First-principles data

Task: estimate the DFT-HSE06 result for zinc-blende Si₀.₅Ge₀.₅.
Answer: calculated energy band gap 1.13 eV
In the lab, Si0.5Ge0.5 (alloy, amorphous) shows an optical gap of 1.43 eV (film, hydrogenated a-Si,Ge:H, about 50 at.% Ge, magnetron sputtered, Tauc plot).

Q: What does DFT-PBEsol give for BaCu₃O₄ [Cmmm] (-2.25% uniaxial strain along [100])?
A: The density of electronic states g(E) within roughly 0.2 eV on either side of the Fermi level is 0.334 states/eV per atom, the near-EF spin polarization is 3.15 % and the applied uniaxial stress (σ > 0 for tension) is -4.560 GPa.

Q: What does HSE06+BSE give for zinc-blende GaN [F-43m] (+0.8% uniaxial strain along [110])?
A: The n_BSE(589 nm) is 2.566.
As measured, unstrained GaN (cubic, F-43m) has a refractive index of 2.398 (at 589 nm).

Q: What does PET-OMat-S (machine-learned potential) give for Mo₃Zn [Pm-3n]?
A: The compression modulus is 205 GPa.

Q: What does DFT-PBEsol give for TaW₂AlC₂ [P6₃/mmc]?
A: The E_form is -0.25 eV/atom.

Task: estimate the r²SCAN+rVV10 result for PbHgS₂ [Amm2] (at 4 GPa).
Answer: calculated energy band gap 0.00 eV

Task: estimate the PET-OMat-S (machine-learned potential) result for ordered In₀.₃₇₅Al₀.₆₂₅As₀.₃₇₅Sb₀.₆₂₅ [R3m].
Answer: G_VRH 24.98 GPa, aggregate Young's modulus Y (VRH) 63.78 GPa, elastic stiffness c11 82.80 GPa, elastic stiffness c12 30.56 GPa, elastic stiffness c13 26.52 GPa and elastic stiffness c33 95.63 GPa

Task: estimate the HISS result for LaGa₂ [P6/mmm] (-2% uniaxial strain along [1-100]).
Answer: lowest q = 0 optical phonon frequency ν_opt (minus sign if imaginary) 73.88 1/cm